DFT results

| Crystal | Symmetry | Method | Highest plasma frequency ωp in any direction [eV] | Ratio of the highest to the intermediate plasma energy ħω_p |
|---|---|---|---|---|
| Sc5Os2In4 | Pbam, No. 55 | r2SCAN+rVV10 | 4.46 | 1.6 |
| Dy6MgSc2HfS14 | P2/m | r2SCAN+rVV10 | 2.67 | 1.9 |
| Li2Sr3Ge3 | Cmcm | r2SCAN+rVV10 | 2.90 | 1.2 |
| Dy5S7 | C2/m, No. 12 | r2SCAN+rVV10 | 3.39 | 2.1 |